DFT results

| formula | space group | functional | result |
|---|---|---|---|
| titanium vanadium oxide Ti6VO12 | P-1 | r2SCAN+U | E_f -3.13 eV per atom |
| barium palladium antimonide BaPd2Sb2 | P4/nmm | DFT (r2SCAN) | imaginary part of the interband dielectric function at 3 eV 8.4; imaginary part of the interband dielectric function at 5 eV 7.8 |
| Ba2GeTe5 | Cm | r2SCAN+rVV10 | K/G 3.05; longitudinal sound velocity vL 2.60 km s⁻¹; transverse elastic wave velocity vt 1.24 km s⁻¹; Debye velocity 1.39 km s⁻¹; Debye temperature (ΘD) 124 K; minimum phonon thermal conductivity 0.25 W/m·K |
| strontium ruthenium germanide SrRu4Ge6 | I-42m | DFT (r2SCAN) | volume-normalised absorption cross-section of a small spherical particle in water over 400–700 nm 8.6 μm²/μm³; volume-normalised absorption cross-section of a small spherical particle in water over 700–1350 nm 4.8 μm²/μm³ |